GGA-PBEsol run on Li-Mg-Pt-Bi compound LiMgPtBi (F-43m), constrained to the LiMgPtSb lattice finished: density of states within about 0.2 eV of the Fermi level = 0.172 states/eV per atom, mean Fermi velocity = 6.558 10⁵ m/s, shear modulus (Hill average) = 29.80 GPa, Young's modulus (Hill average) = 82.32 GPa, elastic constant C11 = 133.4 GPa, elastic constant C12 = 106.5 GPa
SevenNet-l3i5 (machine-learned potential) run on Na2O4PTl (I-42m) finished: volume = 15.3 Å³/atom
GGA-PBEsol run on Pb4SeSn4Te7 (R3m), 6 GPa finished: computed band gap = 0.00 eV
mBEEF run on BaO12S4Sc2 (P-1) finished: mean electron effective mass = 1.80 m_e
DFT-LDA run on rubidium scandium sulfide (RbScS2) (P63/mmc) finished: mean electron effective mass = 0.59 m_e
AM05 run on sodium iron hydride (NaFeH3) (P63/mmc), parallel spins finished: density of states within about 0.4 eV of the Fermi level = 0.409 states/eV per atom, spin polarisation near the Fermi level = -59.43 %, largest spin moment on one atom = 1.770 μB
HSE run on B2CRh2Y (I4/mmm), 20 GPa finished: lowest optical phonon at the zone centre (negative if imaginary) = 125.5 cm⁻¹
r2SCAN+rVV10 run on NbIrCo (P63/mmc) finished: volume = 13.7 Å³/atom
r²SCAN run on Mo2Ni (I4/mcm) finished: formation energy = 0.10 eV/atom
GGA-PBEsol run on ScAl6BN8 (P3m1) finished: volume = 10.4 Å³/atom
HSE run on manganese selenate (Cmcm), (001)-plane biaxial strain: -2.25%, cell clamped out of plane finished: computed band gap = 2.77 eV
GGA-PBEsol run on AsB4NSb2 (Amm2) finished: formation energy = 0.51 eV/atom